Computed values

1. amorphous InGaZnO4 (cooled at 270 K/ps), O atom (bonded to 1 In, 1 Ga and 2 Zn; to 2 In, 1 Ga and 1 Zn without the defect; 3.74 Å from the defect) at interstitial H (charge -1; as a hydroxyl; nearest metals Ga at 2.5 Å, Zn at 2.6 Å, Zn at 2.7 Å, In at 2.7 Å and Zn at 2.8 Å): r²SCAN (remark: not checked against measurements; a learned potential made the glass; it may ionize in a larger cell; metals trap two of the electrons, and in HSE06 such forms are almost never as stable as charge +1; includes a lasting rearrangement of the glass; without the cell's charged background, about 0.2 eV higher per unit of positive charge; with the core hole its sign may differ) initial-state O 1s binding-energy shift (relative to its element's mean in the defect-free film) 0.08 eV, initial-state O 1s binding-energy shift (relative to the same atom without the defect) 0.34 eV
2. glassy Ga₂O₃, O atom (bonded to 3 Ga; 2.54 Å from the defect) at an O vacancy holding two H (charge +2; as one H on metal and a hydroxyl; the missing O was bonded to 3 Ga; nearest metals Ga at 1.8 Å, Ga at 1.9 Å, Ga at 2.2 Å, Ga at 2.8 Å and Ga at 2.9 Å): r²SCAN (remark: not checked against measurements; a learned potential made the glass; without the cell's charged background, about 0.2 eV higher per unit of positive charge; with the core hole its sign may differ) initial-state O 1s binding-energy shift (relative to its element's mean in the defect-free film) 0.62 eV, initial-state O 1s binding-energy shift (relative to the same atom without the defect) 0.53 eV